First-principles data

The Shockley partial with its Burgers vector at 90° to the dislocation line in cubic GaAs (space group F-43m, cubic) (Burgers vector 1/6⟨112⟩, line along ⟨110⟩, glide plane (111), core structure: glide set, with the double-period reconstruction, dipole array with cores 20 Å apart) was studied in r²SCAN (remark: not checked against measurements), where its E_core (rc = b, mean of As and Ga cores) equals 0.186 eV/Å, its total energy per unit length of dislocation line, E_core + Eel + ESF, As/Ga core average equals 0.558 eV/Å, its pre-logarithmic factor of the dislocation elastic energy equals 0.165 eV/Å and its excess volume per unit length, mean of the As and Ga cores equals 0.7 Å³/Å.
The Shockley partial with its Burgers vector at 30° to the dislocation line in cubic CdTe (space group F-43m, cubic) (1/6⟨112⟩(111) slip system, line along ⟨110⟩, most stable core structure found, dipole array with a core–core distance of 22 Å) was studied in r²SCAN (remark: not checked against measurements), where its E_core (rc = b, mean of Cd and Te cores) equals 0.098 eV/Å, its total energy per unit length of dislocation line, E_core + Eel + ESF, Cd/Te core average equals 0.202 eV/Å, its pre-logarithmic factor of the dislocation elastic energy equals 0.054 eV/Å and its excess volume per unit length, mean of the Cd and Te cores equals 1.3 Å³/Å.
The interstitial Frank partial in cubic AlP (space group F-43m, cubic) (partial with b = 1/3⟨111⟩ bounding a (111) stacking fault, ξ ∥ ⟨110⟩, lowest-energy core of those found, dipole supercell with cores 19 Å apart) was studied in r²SCAN (remark: not checked against measurements), where its E_core (rc = b, mean of Al and P cores) equals 0.980 eV/Å, its total energy per unit length of dislocation line, E_core + Eel + ESF, Al/P core average equals 1.206 eV/Å, its pre-logarithmic factor of the dislocation elastic energy equals 0.360 eV/Å and its excess volume per unit length, mean of the Al and P cores equals 0.3 Å³/Å.
The Shockley partial with its Burgers vector at 90° to the dislocation line in cubic AlSb (space group F-43m, cubic) (Burgers vector 1/6⟨112⟩, line along ⟨110⟩, glide plane (111), core structure: glide set, with the single-period reconstruction, dipole array with cores 21 Å apart) was studied in r²SCAN (remark: not checked against measurements; the cell has little or no gap, so it may not be converged), where its E_core (rc = b, mean of Al and Sb cores) equals 0.189 eV/Å and its total energy per unit length of dislocation line, E_core + Eel + ESF, Al/Sb core average equals 0.491 eV/Å.
Within GGA-PBEsol, the 1/2⟨111⟩ 71° mixed dislocation in Ta (space group Im-3m) (Burgers vector 1/2⟨111⟩, line along ⟨111⟩, glide plane (110), dipole array with cores 23 Å apart) (remark: not checked against measurements) is found to have a dislocation core energy per unit length (core radius rc = b) of 0.361 eV/Å, a total dislocation energy per unit length, core plus elastic of 1.114 eV/Å, a pre-logarithmic factor of the dislocation elastic energy of 0.403 eV/Å and a ΔV/L of the dislocation of 1.4 Å³/Å.
Within r²SCAN, the Lomer edge dislocation in InP (space group F-43m) (Burgers vector 1/2⟨110⟩, line along ⟨110⟩, glide plane (001), core structure: 5/7 ring, dipole array with cores 21 Å apart) (remark: not checked against measurements; the crystal between the cell's cores is strongly sheared) is found to have an E_core (rc = b, mean of In and P cores) of 0.244 eV/Å, a mean line energy of the In and P cores, including core and elastic contributions of 0.945 eV/Å, a pre-logarithmic factor of the dislocation elastic energy of 0.450 eV/Å and an excess volume per unit length, mean of the In and P cores of 1.9 Å³/Å.
The undissociated screw dislocation in cubic GaP (space group F-43m, cubic) (Burgers vector 1/2⟨110⟩, line along ⟨110⟩, core structure: glide set, reconstructed with a double period, dipole array with cores 19 Å apart) was studied in r²SCAN (remark: not checked against measurements), where its dislocation core energy per unit length (core radius rc = b) equals 0.469 eV/Å, its total dislocation energy per unit length, core plus elastic equals 0.905 eV/Å, its pre-logarithmic factor of the dislocation elastic energy equals 0.403 eV/Å and its ΔV/L of the dislocation equals 2.3 Å³/Å.
Within GGA-PBEsol, the {10-10}⟨11-20⟩ edge dislocation in hexagonal Zr (space group P6_3/mmc, hexagonal) (Burgers vector b = 1/3⟨11-20⟩, ξ ∥ [0001], glide plane (1-100), periodic dipole array, core–core distance 25 Å) (remark: not checked against measurements; includes a splitting whose width the cell sets) is found to have a dislocation core energy per unit length (core radius rc = b) of 0.265 eV/Å.
Within r²SCAN, the undissociated screw dislocation in cubic BAs (space group F-43m, cubic) (Burgers vector 1/2⟨110⟩, line along ⟨110⟩, core structure: shuffle set, in the middle of a six-membered ring, dipole array with cores 17 Å apart) (remark: not checked against measurements) is found to have a dislocation core energy per unit length (core radius rc = b) of 0.955 eV/Å, a total dislocation energy per unit length, core plus elastic of 1.738 eV/Å, a pre-logarithmic factor of the dislocation elastic energy of 0.751 eV/Å and a ΔV/L of the dislocation of 1.9 Å³/Å.